crystal & symmetry & case & method & remark & local magnetic moment on the Re atom in charge state +1, within its PAW sphere [Bohr magnetons] & local magnetic moment on the Re atom in charge state 0, within its PAW sphere [Bohr magnetons] & local magnetic moment on the Re atom in charge state -1, within its PAW sphere [Bohr magnetons] & local magnetic moment on the Re atom in charge state -2, within its PAW sphere [Bohr magnetons] \\
\hline
ferroelectric LiTaO$_{3}$ & R3c, no. 161 & Re substituting for Ta & r²SCAN & the spin is unsure & 0.75 & 1.55 & 2.36 & 1.82 \\